With PET-OMat-S+D3(BJ) (machine-learned potential), we obtain for cubic CaTiO3 (space group Pm-3m) a shear modulus (Hill average) of 106.0 GPa, a Young's modulus (Hill average) of 266.4 GPa, an elastic constant C11 of 349.3 GPa, an elastic constant C12 of 98.74 GPa and an elastic constant C44 of 94.83 GPa. As measured, CaTiO3 (perovskite, Pnma) has a shear modulus of 104 GPa (isotropic aggregate).
With PET-OMat-S (machine-learned potential), we obtain for NiCuSi (space group F-43m) a shear modulus (Hill average) of 12.94 GPa, a Young's modulus (Hill average) of 37.71 GPa, an elastic constant C11 of 160.0 GPa, an elastic constant C12 of 139.8 GPa, an elastic constant C44 of 15.27 GPa and a Poisson's ratio (Hill average) of 0.457.
Calculations on Cu3Ni (space group No. 221) with MEAM (force field) yield a shear modulus (Hill average) of 61.01 GPa, a Young's modulus (Hill average) of 161.7 GPa, an energy of mixing from Ni and Cu in the Fm-3m structure of 30.37 meV/atom, a Poisson's ratio (Hill average) of 0.325, a longitudinal speed of sound in a polycrystal of 5.128 km/s and a transverse speed of sound in a polycrystal of 2.612 km/s.
Calculations on Al2AsPO8 (space group I-4) with MACE-MPA-0+D3(BJ) (machine-learned potential) yield a shear modulus (Hill average) of 19.62 GPa, a Young's modulus (Hill average) of 44.01 GPa, an elastic constant C11 of 37.62 GPa, an elastic constant C12 of -0.33 GPa, an elastic constant C13 of 14.39 GPa and an elastic constant C33 of 52.49 GPa.
With MACE-MPA-0+D3(BJ) (machine-learned potential), we obtain for ordered Mg0.5Cd0.5Al2O4 (space group No. 216) a shear modulus (Hill average) of 74.89 GPa, a Young's modulus (Hill average) of 198.2 GPa, an elastic constant C11 of 239.9 GPa, an elastic constant C12 of 160.0 GPa, an elastic constant C44 of 113.9 GPa and a highest zone-centre vibration of the computed cell of 813.9 cm⁻¹.
Calculations on BiSb3Se4Te2 (space group No. 6) with SevenNet-l3i5+D3(BJ) (machine-learned potential) yield a shear modulus (Hill average) of 16.71 GPa, a Young's modulus (Hill average) of 43.61 GPa and a Poisson's ratio (Hill average) of 0.305.
Calculations on AgInTe2 (space group No. 122) with WC yield a shear modulus (Hill average) of 13.22 GPa, a Young's modulus (Hill average) of 36.04 GPa, an elastic constant C11 of 53.73 GPa, an elastic constant C12 of 37.51 GPa, an elastic constant C13 of 39.30 GPa and an elastic constant C33 of 56.20 GPa.
Calculations on ordered MoGe0.5Si1.5 (space group No. 38) with PET-MAD-S 1.6 (machine-learned potential) yield a shear modulus (Hill average) of 173.0 GPa, a Young's modulus (Hill average) of 395.0 GPa, a Poisson's ratio (Hill average) of 0.141, a longitudinal speed of sound in a polycrystal of 7.670 km/s, a transverse speed of sound in a polycrystal of 4.956 km/s and an elastic Debye temperature of 676.7 K.